Computed values

Task: estimate the r2SCAN result for a tetragonal AlCo4Mn3(105) slab in #139.
Answer: γ_surf 2.53 J/m^2

Task: estimate the r2SCAN result for a tetragonal Cl40SnTl24Zn7(112) slab in #119.
Answer: γ_surf 0.19 J/m^2

Task: estimate the r2SCAN result for an orthorhombic Al2Fe3Si4(131) slab in #63 (spin polarization neglected).
Answer: γ_surf 2.14 J/m^2

Task: estimate the r2SCAN+rVV10 result for a monoclinic Ag2In2Se6Si(110) slab in #9.
Answer: γ_surf 0.40 J/m^2

Q: What does r2SCAN give for the (11-20) surface of NdCo4Ga in P6/mmm?
A: The γ_surf is 1.60 J/m^2.

Task: estimate the r2SCAN result for a hexagonal N3SiTi4(10-12) slab in #194.
Answer: γ_surf 1.95 J/m^2

Task: estimate the r2SCAN result for an orthorhombic AgSY2(010) slab in #63.
Answer: γ_surf 0.80 J/m^2

Q: What does r2SCAN give for a tetragonal Cd11Mg4SnTe16(110) slab in #121?
A: The γ_surf is 0.24 J/m^2.

Q: What does r2SCAN+U give for a rhombohedral Mo2O11V2(01-12) slab in #166 (remark: perhaps lowered by a distortion)?
A: The γ_surf is 0.09 J/m^2.

Task: estimate the r2SCAN result for an orthorhombic NbPd3Ta2(101) slab in #51.
Answer: γ_surf 2.22 J/m^2

Task: estimate the r2SCAN result for an orthorhombic Al3Ti2Zn(100) slab in #65.
Answer: γ_surf 1.85 J/m^2

Q: What does r2SCAN give for a rhombohedral Co8CuHf3(10-14) slab in #160?
A: The γ_surf is 2.49 J/m^2.